Calculated properties

Within DFT (r2SCAN), an O atom (bonded to 2 Ga and 1 Zn; 2.75 Å from the defect) at an O vacancy holding two H (charge +2; as one H on metal and a hydroxyl; the missing O was bonded to 1 Ga and 2 Zn; nearest metals Ga at 1.8 Å, Zn at 2.5 Å, Zn at 2.8 Å, In at 3.1 Å and Ga at 3.7 Å) in low-density a-InGaZnO4 (ρ = 4.75 g/cm³) (remark: such values missed their lab check; a learned potential made the glass) is found to have a quadrupole coupling C_Q of ¹⁷O of 5.56 MHz and a field-gradient asymmetry η of 0.49.
Within LAK on r²SCAN geometries, an O atom (bonded to 1 Ga and 2 Zn; 3.86 Å from the defect) at interstitial H (charge +1; as a hydroxyl; nearest metals Zn at 2.3 Å, Ga at 2.5 Å, In at 2.7 Å, Zn at 2.8 Å and Ga at 3.0 Å) in amorphous oxide with a metal composition of In:Ga:Zn = 1:2:1 (remark: such values missed their lab check; a learned potential made the glass; includes a lasting rearrangement of the glass) is found to have a quadrupole coupling C_Q of ¹⁷O of 5.19 MHz.
An O atom (bonded to 3 In and 2 Zn; 3.06 Å from the defect) at interstitial H (charge +1; as a hydroxyl; nearest metals Zn at 2.4 Å, Zn at 2.4 Å, Zn at 2.6 Å, Zn at 2.7 Å and Zn at 2.7 Å) in amorphous In-Zn-O with In:Zn = 1:5 was studied in HSE06 on r²SCAN geometries (remark: such values missed their lab check; a learned potential made the glass), where its quadrupole coupling C_Q of ¹⁷O equals 3.10 MHz.
An O atom (bonded to 1 In and 2 Ga at 1.83 to 2.21 Å) in amorphous oxide with a metal composition of In:Ga:Zn = 3:1:1 (defect-free, quenched sample 3) was studied in HSE06 on r²SCAN geometries (remark: such values missed their lab check; a learned potential made the glass), where its quadrupole coupling C_Q of ¹⁷O equals 5.14 MHz.
Within r²SCAN with semicore states, an O atom (bonded to 2 In and 2 Ga at 1.91 to 2.55 Å) in amorphous oxide with a metal composition of In:Ga:Zn = 1:3:2 (defect-free, quenched sample 3) (remark: such values missed their lab check; a learned potential made the glass) is found to have a quadrupole coupling C_Q of ¹⁷O of 3.89 MHz.
Within HSE06 on r²SCAN geometries, an O atom (bonded to 2 In and 1 Ga; 3.46 Å from the defect) at an O vacancy (charge 0; the missing O was bonded to 1 In and 2 Ga; nearest metals Ga at 1.6 Å, Ga at 1.9 Å, In at 2.0 Å, Ga at 3.2 Å and In at 3.2 Å) in amorphous In-Ga-O with In:Ga = 3:1 (remark: such values missed their lab check; a learned potential made the glass) is found to have a quadrupole coupling C_Q of ¹⁷O of 5.03 MHz.
Within r²SCAN with semicore states, an O atom (bonded to 1 In and 2 Zn at 1.84 to 2.11 Å) in amorphous oxide with a metal composition of In:Ga:Zn = 2:1:3 (defect-free, quenched sample 2) (remark: such values missed their lab check; a learned potential made the glass) is found to have a quadrupole coupling C_Q of ¹⁷O of 4.03 MHz.
Within HSE06 on r²SCAN geometries, an O atom (bonded to 2 In, 1 Ga and 1 Zn at 1.82 to 2.31 Å) in amorphous oxide with a metal composition of In:Ga:Zn = 3:1:2 (defect-free, quenched sample 5) (remark: such values missed their lab check; a learned potential made the glass) is found to have a quadrupole coupling C_Q of ¹⁷O of 3.11 MHz.
An O atom (bonded to 3 In and 1 Zn at 2.11 to 2.19 Å) in amorphous oxide with a metal composition of In:Ga:Zn = 4:1:1 (defect-free, quenched sample 3) was studied in LAK on r²SCAN geometries (remark: such values missed their lab check; a learned potential made the glass), where its quadrupole coupling C_Q of ¹⁷O equals 0.98 MHz.